## a free-standing (011) film of 8 cation layers cut from polar orthorhombic (Pca21) Hf0.5Zr0.5O2, polar axis c, Hf and Zr in alternate planes, with 1 H2O taken up on each face per 37 Å² cell
one-shot HSE06 on r2SCAN+rVV10 orbitals and geometries results
remark: not checked against measurements; it may have no barrier to the lower form; sensitive to the arrangement of H; only metastable; the k-mesh can miss a band edge
ionisation energy (polarization's positive face): 6.10 eV
ionisation energy (polarization's negative face): 8.10 eV
electron affinity (polarization's positive face): 1.59 eV
electron affinity (polarization's negative face): 3.60 eV
computed band gap (counting any surface states): 4.50 eV

## m-HfO2 (001) slab in vacuum (P21/c, 5 cation layers), bare
one-shot HSE06 on r2SCAN+rVV10 orbitals and geometries results
remark: not checked against measurements; the k-mesh can miss a band edge
ionisation energy (mean of both faces): 8.16 eV
electron affinity (mean of both faces): 2.77 eV
computed band gap (counting any surface states): 5.39 eV

## antipolar Pbca ZrO2 (211) slab in vacuum (5 cation layers), indexed on a 10.1 × 5.3 × 5.1 Å cell, at -1.5% biaxial strain, bare
r2SCAN+rVV10 results
remark: the same calculation in HSE06 missed its lab check; the k-mesh can miss a band edge
ionisation energy (from the bulk band edge, mean of both faces): 7.54 eV